Computed values

- C occupying an interstitial site at the (131) twin boundary of C54-structured TiSi2, 2.74 solute atoms per nm², with a the shortest axis and c the longest: r2SCAN + Landauer transport (remark: this method missed its lab check on pure metals' clean boundaries; may not be converged) excess specific resistance relative to the clean boundary -0.34 fΩ m², area-normalized resistance 1.60 fΩ m², mean electron reflection probability 50.0 %, Landauer conductance divided by cross-sectional area 0.3118 ×10¹⁵ S/m²
- Mn at the Σ9 (114)[1-10] symmetric tilt grain boundary in bcc Mo, substituting for Mo, 4.75 solute atoms per nm²: PBEsol + Landauer transport (remark: the same calculation in r2SCAN missed its lab check on pure metals' clean boundaries; what a magnetic solute adds depends strongly on the functional; the functionals differ on the solute's moment; may not be converged; its magnetic state is unsure) excess specific resistance relative to the clean boundary 0.011 fΩ m², area-normalized resistance 0.850 fΩ m², mean electron reflection probability 51.8 %, Landauer conductance divided by cross-sectional area 0.6099 ×10¹⁵ S/m²
- Ag-doped Σ13 (320)[001] symmetric tilt GB in fcc Cu, replacing Cu, 1.45 solute atoms per nm²: LAK + Landauer transport (remark: the same calculation in r2SCAN missed its lab check on pure metals' clean boundaries; may not be converged) excess specific resistance relative to the clean boundary 0.021 fΩ m², area-normalized resistance 0.141 fΩ m², mean electron reflection probability 14.1 %, Landauer conductance divided by cross-sectional area 0.9979 ×10¹⁵ S/m²
- O at the (10-13)[1-210] symmetric tilt grain boundary in hcp Ru, interstitial, 4.5 solute atoms/nm²: r2SCAN + Landauer transport (remark: this method missed its lab check on pure metals' clean boundaries; may not be converged) excess specific resistance relative to the clean boundary 0.272 fΩ m², area-normalized resistance 0.590 fΩ m², mean electron reflection probability 51.0 %, Landauer conductance divided by cross-sectional area 0.8635 ×10¹⁵ S/m²
- Si-decorated Σ9 [1-10] (221) symmetrical tilt GB in CsCl-type RuAl (Si on Al sites), GB solute coverage = 3.75 atoms nm⁻²: LAK + Landauer transport (remark: the same calculation in r2SCAN missed its lab check on pure metals' clean boundaries; may not be converged) excess specific resistance relative to the clean boundary 0.008 fΩ m², area-normalized resistance 0.909 fΩ m², mean electron reflection probability 55.6 %, Landauer conductance divided by cross-sectional area 0.6116 ×10¹⁵ S/m²
- C at the asymmetric 52.2° grain boundary (3 -4 0)/(2 -11 10) (Σ75) in fcc Rh, lowest arrangement found, 3.69 solute atoms per nm²: PBEsol + Landauer transport (remark: the same calculation in r2SCAN missed its lab check on pure metals' clean boundaries) excess specific resistance relative to the clean boundary 0.059 fΩ m², area-normalized resistance 0.483 fΩ m², average electron reflection coefficient, incident from the (3 -4 0) grain 53.0 %, average electron reflection coefficient, incident from the (2 -11 10) grain 52.5 %, Landauer conductance divided by cross-sectional area 1.093 ×10¹⁵ S/m²
- interstitial H at the Σ3 (111)[1-10] symmetric tilt grain boundary in CsCl-type NiAl, 3.52 solute atoms per nm²: PBEsol + Landauer transport (remark: the same calculation in r2SCAN missed its lab check on pure metals' clean boundaries; may not be converged) excess specific resistance relative to the clean boundary 0.024 fΩ m², area-normalized resistance 0.703 fΩ m², mean electron reflection probability 43.3 %, Landauer conductance divided by cross-sectional area 0.6151 ×10¹⁵ S/m²
- S substituting for Si at the Σ5 (310)[001] symmetric tilt grain boundary in fluorite CoSi2, GB solute coverage = 1.12 atoms nm⁻²: LAK + Landauer transport (remark: the same calculation in r2SCAN missed its lab check on pure metals' clean boundaries; a lower structure may exist; may not be converged) excess specific resistance relative to the clean boundary 0.28 fΩ m², area-normalized resistance 2.75 fΩ m², mean electron reflection probability 68.4 %, Landauer conductance divided by cross-sectional area 0.2486 ×10¹⁵ S/m²
- interstitial C atom at the asymmetric Σ75 interface joining (3 -4 0) and (2 -11 10) faces of fcc Ir grains, 52.2° misorientation, site no. 1 of 160 in order of increasing energy from a machine-learning potential, 0.9 solutes per nm²: r2SCAN + Landauer transport (remark: this method missed its lab check on pure metals' clean boundaries) excess specific resistance relative to the clean boundary 0.022 fΩ m², area-normalized resistance 0.609 fΩ m², average electron reflection coefficient, incident from the (3 -4 0) grain 55.6 %, average electron reflection coefficient, incident from the (2 -11 10) grain 54.9 %, Landauer conductance divided by cross-sectional area 0.9065 ×10¹⁵ S/m²
- S substituting for Al at the Σ11 (113)[1-10] symmetric tilt grain boundary in L12 Al3Sc, 0.9 solute atoms per nm²: LAK + Landauer transport (remark: the same calculation in r2SCAN missed its lab check on pure metals' clean boundaries; may not be converged) excess specific resistance relative to the clean boundary 0.070 fΩ m², area-normalized resistance 1.84 fΩ m², mean electron reflection probability 51.3 %, Landauer conductance divided by cross-sectional area 0.2782 ×10¹⁵ S/m²
- B at the Σ9 (114)[1-10] symmetric tilt grain boundary in bcc W, interstitial, 4.69 solute atoms per nm²: PBEsol with spin–orbit coupling + Landauer transport (remark: the same calculation in r2SCAN missed its lab check on pure metals' clean boundaries; the functionals differ widely on the added resistance; may not be converged) excess specific resistance relative to the clean boundary -0.020 fΩ m², area-normalized resistance 1.58 fΩ m², mean electron reflection probability 56.0 %, Landauer conductance divided by cross-sectional area 0.3546 ×10¹⁵ S/m²
- S at the asymmetric 31° grain boundary (-5 -3 4)/(-3 2 1) in θ-CuAl2, lowest arrangement found, 3.63 solute atoms per nm²: PBEsol + Landauer transport (remark: the same calculation in r2SCAN missed its lab check on pure metals' clean boundaries; the solute changed the boundary's structure; a lower structure may exist) excess specific resistance relative to the clean boundary 0.483 fΩ m², area-normalized resistance 1.41 fΩ m², average electron reflection coefficient, incident from the (-5 -3 4) grain 58.7 %, average electron reflection coefficient, incident from the (-3 2 1) grain 57.4 %, Landauer conductance divided by cross-sectional area 0.4105 ×10¹⁵ S/m²